{"compound": "an extra Br atom in amorphous Ta36Si14N50", "system": "mean over cells, at the most stable site", "method": "r²SCAN", "remark": "a most stable site has a host atom moved to another place, and a lower one may have been missed; a learned potential made the glass", "r_min from Br to the host [Å]": 2.66, "Br coordination number": 9.7}